Calculated properties

r2SCAN+rVV10 run on amorphous (ZrO₂)₀.₈₂₆(La₂O₃)₀.₀₈₇(HfO₂)₀.₀₈₇ (remark: a learned potential made the glass) finished: material density = 5.930 g/cm^3, E-modulus = 125.526 GPa, mean cation coordination number = 6.567, avg. bond length = 2.195 Å, energy of formation = -3.694 eV/atom
HSE06 run on amorphous Al₄₀O₆₀ (at.%), Co_{Al} defect (remark: this method failed its lab check; a learned potential made the glass; often metastable) finished: site-to-site standard deviation of the ε(-1/-2) transition level relative to the valence band maximum = 0.22 eV